Computed values

crystal & case & theory & remark & result \\
\hline
Li-doped polar orthorhombic HfO$_{2}$ (Pca2₁) with Li on 6.25% of cation sites and charge-compensating vacancies on 4.69% of O sites & zero pressure, single Hf$_{30}$Li$_{2}$O$_{61}$ SQS realization, uniform (no nucleation or domain walls) switching through the tetragonal phase & HSE06 on r2SCAN+rVV10 geometries & not checked against measurements; the tetragonal structure is distorted & ferroelectric switching barrier 19.8 meV per formula unit \\
Pca2₁ HfO$_{2}$ with 12.5% Ti on the cation sites & Hf$_{28}$Ti$_{4}$O$_{64}$ SQS (one configuration), (001) film strained biaxially by +2%, collective polarization reversal, anions crossing the cation planes, Pbcm-mediated & r2SCAN+rVV10 & not checked against measurements & ferroelectric switching barrier 158.5 meV per formula unit; ΔE between final and initial polarization states, E$_{final}$ − E$_{initial}$, with dopants kept on their original sites 0.3 meV per formula unit; switched charge density along c divided by two (P$_{s}$) 79.2 μC/cm2 \\
AlN (wurtzite), O content 6.25% of anion sites, compensating cation vacancies 2.08% of cation sites & (0001) film at -1% biaxial strain, Al47N45O3 cell, uniform polarization reversal through the layered hexagonal structure & LDA & not checked against measurements & ferroelectric switching barrier 452.1 meV per formula unit; ΔE between final and initial polarization states, E$_{final}$ − E$_{initial}$, with dopants kept on their original sites 0.0 meV per formula unit \\
polar orthorhombic (Pca21) Hf0.5Zr0.5O2 with Ho on 6.25% of the cation sites and compensating vacancies on 1.56% of the O sites & stress-free, one quasi-random Hf15Zr15Ho2O63 cell, uniform polarization reversal with oxygen crossing the cation planes, through Pbcm & r2SCAN & not checked against measurements & ferroelectric switching barrier 157.8 meV per formula unit; ΔE between final and initial polarization states, E$_{final}$ − E$_{initial}$, with dopants kept on their original sites 3.7 meV per formula unit; switched charge density along c divided by two (P$_{s}$) 67.6 μC/cm2 \\
polar Pca2₁ phase of HfO$_{2}$ with 6.25 cat.% Ba and 6.25 cat.% Mo & σ = 0, Hf$_{28}$Ba$_{2}$Mo$_{2}$O$_{64}$ SQS (one configuration), homogeneous P reversal through Pbcm, O anions traversing the metal planes & r2SCAN+rVV10 & not checked against measurements & ferroelectric switching barrier 126.5 meV per formula unit; ΔE between final and initial polarization states, E$_{final}$ − E$_{initial}$, with dopants kept on their original sites 5.2 meV per formula unit; switched charge density along c divided by two (P$_{s}$) 70.1 μC/cm2 \\
Mg and Si co-doped wurtzite AlN (8.33% and 8.33% of cation sites, respectively) & (0001) film, ε$_{xx}$ = ε$_{yy}$ = +2%, single SQS cell (Al$_{40}$Mg$_{4}$Si$_{4}$N$_{48}$), lowest unconstrained switching pathway found, 48 f.u. switched & HSE06 on r2SCAN+rVV10 geometries & not checked against measurements & ferroelectric switching barrier 73.6 meV per formula unit \\
Si-doped wurtzite AlN with Si on 6.25% of cation sites and charge-compensating vacancies on 2.08% of cation sites & (0001) film, ε$_{xx}$ = ε$_{yy}$ = +2%, single SQS cell (Al$_{44}$Si$_{3}$N$_{48}$), lowest unconstrained switching pathway found, 48 f.u. switched & r2SCAN & not checked against measurements & ferroelectric switching barrier 63.1 meV per formula unit \\
polar orthorhombic (Pca21) Hf0.5Zr0.5O2 with Sr on 6.25% of the cation sites and compensating vacancies on 3.12% of the O sites & (001) film at +2% biaxial strain, one quasi-random Hf15Zr15Sr2O62 cell, lowest unconstrained path found for polarization reversal in 32 formula units & LDA & not checked against measurements; the path passes a structure below both polar states & ferroelectric switching barrier 27.9 meV per formula unit \\
polar orthorhombic (Pca21) HfO2 with Be on 3.12% of the cation sites and compensating vacancies on 1.56% of the O sites & (111) film at -2% biaxial strain, one quasi-random Hf31BeO63 cell, uniform polarization reversal with the polar and spacer layers swapping roles & r2SCAN+rVV10 & not checked against measurements & ferroelectric switching barrier 54.9 meV per formula unit; ΔE between final and initial polarization states, E$_{final}$ − E$_{initial}$, with dopants kept on their original sites -3.3 meV per formula unit; switched charge density along c divided by two (P$_{s}$) 51.7 μC/cm2; out-of-plane P$_{s}$ 31.0 μC/cm2 \\
polar Pca2₁ phase of Hf$_{0.5}$Zr$_{0.5}$O$_{2}$ with 12.5 cat.% Y and 6.25 cat.% W & zero pressure, single Hf$_{13}$Zr$_{13}$Y$_{4}$W$_{2}$O$_{64}$ SQS realization, uniform (no nucleation or domain walls) switching through the tetragonal phase & HSE06 on r2SCAN+rVV10 geometries & not checked against measurements & ferroelectric switching barrier 20.1 meV per formula unit \\
polar orthorhombic Pca21 phase of ZrO$_{2}$ codoped with nitrogen on 1.56% and chlorine on 1.56% of the anion sites & free of stress, Zr$_{32}$O$_{62}$NCl per cell, coherent 180° polarization switching through the tetragonal (t) phase & PBEsol & not checked against measurements & ferroelectric switching barrier 46.4 meV per formula unit; ΔE between final and initial polarization states, E$_{final}$ − E$_{initial}$, with dopants kept on their original sites 3.3 meV per formula unit; switched charge density along c divided by two (P$_{s}$) 53.2 μC/cm2 \\
polar Pca2₁ phase of ZrO$_{2}$ with 3.12 cat.% Sr and 6.25 cat.% Ta & stress-free, single Zr$_{29}$Ta$_{2}$SrO$_{64}$ special quasirandom structure, lowest-barrier path found without constraints for polarization reversal in 32 formula units & LDA & not checked against measurements & ferroelectric switching barrier 28.2 meV per formula unit \\